Calculations on La2RuPdN (lanthanum ruthenium palladium nitride) (P4/mmm, tetragonal) with r²SCAN yield a reflectance (450 nm) of 42 %, a reflectance (550 nm) of 53 %, a reflectance (633 nm) of 57 % and a reflectance (650 nm) of 58 %.

Calculations on Zr4InAsN2 (P-6m2, hexagonal) with r²SCAN yield an elastic constant (C11) of 259 GPa, an elastic constant (C12) of 86.9 GPa, an elastic constant (C13) of 103 GPa, an elastic constant (C33) of 275 GPa and an elastic constant (C44) of 108 GPa.

Calculations on SnTa(PO4)3 (R3c) with r2SCAN shifted to the HSE06 gap yield a refractive index at 589 nm (across c) of 1.68 and a refractive index at 589 nm (along c) of 1.67.

With r2SCAN+U, we obtain for Ag2CuCoO4 (silver copper cobalt oxide) (P2/m, monoclinic) a quadrupole coupling size (Co) of 14.8 MHz and a highest NQR line (Co) of 3.13 MHz.

With r²SCAN, we obtain for KSr2PuO5 (potassium strontium plutonium oxide) (Immm, orthorhombic) a nearest neighbours (Pu–O) of 2.12 Å, a nearest neighbours (Sr–O) of 2.41 Å and a nearest neighbours (K–O) of 3.13 Å.

With HSE06, we obtain for La3FeO6 (lanthanum iron oxide) (Cmc21, orthorhombic) a theoretical band gap of 4.3 eV.

With r2SCAN+U, we obtain for Cu2Mn3Ti(PO4)6 (P1) an energy above hull of 49 meV/atom and a density of 3.53 g/cm³.

With r²SCAN, we obtain for Mg2Ru5AlP2 (magnesium ruthenium aluminum phosphide) (P4/mbm, tetragonal) a mean Bader basin volume (Mg) of 5.5 Å³, a mean Bader basin volume (Ru) of 19.8 Å³, a mean Bader basin volume (Al) of 6.7 Å³ and a mean Bader basin volume (P) of 12.7 Å³.